Computed values

PBEsol against the same mixture predicts that ScNi2Al3 (space group P6/mmm) (compare: mixture) has a PBEsol decomposition energy ΔE_decomp (compound minus competing-phase mixture) of 40 meV/atom. PBEsol against the same mixture gives Cd2O7Pt2 (space group Fd-3m, #227) (compare: mixture) a PBEsol decomposition energy ΔE_decomp (compound minus competing-phase mixture) of -29 meV/atom. PBEsol against the same mixture gives K4NbO12Ta3 (space group R-3m, #166) (compare: mixture) a PBEsol decomposition energy ΔE_decomp (compound minus competing-phase mixture) of 46 meV/atom. PBEsol against the same mixture gives GeIrTh (space group Pnma, #62) (compare: mixture) a PBEsol decomposition energy ΔE_decomp (compound minus competing-phase mixture) of -25 meV/atom. PBEsol against the same mixture gives Ca2(OH)4·3H2O (space group C2) (compare: mixture) a PBEsol decomposition energy ΔE_decomp (compound minus competing-phase mixture) of 5 meV/atom. PBEsol against the same mixture predicts that CuNiO2 (space group P3_121, #152) (compare: mixture) has a PBEsol decomposition energy ΔE_decomp (compound minus competing-phase mixture) of 26 meV/atom. PBEsol against the same mixture gives Zn2BeCrN4 (space group I-4) (compare: mixture) a PBEsol decomposition energy ΔE_decomp (compound minus competing-phase mixture) of 26 meV/atom. PBEsol against the same mixture gives Al3BZr5 (space group P6_3/mcm, #193) (compare: mixture) a PBEsol decomposition energy ΔE_decomp (compound minus competing-phase mixture) of 62 meV/atom. PBEsol against the same mixture predicts that MgPd2Y (space group Fm-3m, #225) (compare: mixture) has a PBEsol decomposition energy ΔE_decomp (compound minus competing-phase mixture) of 22 meV/atom. PBEsol against the same mixture gives BaMnNO (space group P4/nmm, #129) (compare: mixture) a PBEsol decomposition energy ΔE_decomp (compound minus competing-phase mixture) of 22 meV/atom. PBEsol against the same mixture gives rhombohedral double perovskite Ba2BiO6Ta (compare: mixture) a PBEsol decomposition energy ΔE_decomp (compound minus competing-phase mixture) of -1 meV/atom. PBEsol against the same mixture predicts that I6PtTl2 (space group P4/mnc, #128) (compare: mixture) has a PBEsol decomposition energy ΔE_decomp (compound minus competing-phase mixture) of -27 meV/atom. PBEsol against the same mixture gives Na3Li4Cu2Cl11 (space group P-1) (compare: mixture) a PBEsol decomposition energy ΔE_decomp (compound minus competing-phase mixture) of 37 meV/atom. PBEsol against the same mixture predicts that Ba3MoO6 (space group P2_1/c, #14) (compare: mixture) has a PBEsol decomposition energy ΔE_decomp (compound minus competing-phase mixture) of 17 meV/atom. PBEsol against the same mixture gives Ba2NiO6Ta (space group R-3m, #166) (compare: mixture) a PBEsol decomposition energy ΔE_decomp (compound minus competing-phase mixture) of 36 meV/atom. PBEsol against the same mixture predicts that K3O10Sc3Zr2 (space group Cmcm, #63) (compare: mixture) has a PBEsol decomposition energy ΔE_decomp (compound minus competing-phase mixture) of 3 meV/atom. PBEsol against the same mixture gives Au2O4RhZn (space group P2/m, #10) (compare: mixture) a PBEsol decomposition energy ΔE_decomp (compound minus competing-phase mixture) of 26 meV/atom. PBEsol against the same mixture gives N2TaY (space group P6_3/mmc, #194) (compare: mixture) a PBEsol decomposition energy ΔE_decomp (compound minus competing-phase mixture) of -32 meV/atom. PBEsol against the same mixture gives BNiO3 (space group R-3, #148) (compare: mixture) a PBEsol decomposition energy ΔE_decomp (compound minus competing-phase mixture) of 95 meV/atom. PBEsol against the same mixture gives Cu3LiO4 (space group Pm-3n, #223) (compare: mixture) a PBEsol decomposition energy ΔE_decomp (compound minus competing-phase mixture) of 9 meV/atom. PBEsol against the same mixture gives Mn11O24Si (space group P2, #3) (compare: mixture) a PBEsol decomposition energy ΔE_decomp (compound minus competing-phase mixture) of 23 meV/atom. PBEsol against the same mixture gives FeNiSi (space group P63/mmc) (compare: mixture) a PBEsol decomposition energy ΔE_decomp (compound minus competing-phase mixture) of 62 meV/atom. PBEsol against the same mixture gives Ac3Te6Y (space group R-3c, #167) (compare: mixture) a PBEsol decomposition energy ΔE_decomp (compound minus competing-phase mixture) of 33 meV/atom. PBEsol against the same mixture gives Au4BrCl3 (space group Pmm2, #25) (compare: mixture) a PBEsol decomposition energy ΔE_decomp (compound minus competing-phase mixture) of 4 meV/atom.